Crystal & Space group & Functional & Result \\
\hline
LiZnGaAs$_{2}$ & P$\bar{4}$m2, tetragonal & HSE06 & calculated E$_{g}$ (direct) 1.07 eV; calculated band gap with SOC 0.97 eV \\
BaMg$_{9}$Pt$_{2}$ & I4$_{1}$/amd, tetragonal & r²SCAN & density 4.65 g/cm3; ΔE vs. competing phases 23 meV per atom; atomization energy per atom 2.82 eV/atom; total density of states (TDOS) at E$_{F}$ 0.61 per eV per atom \\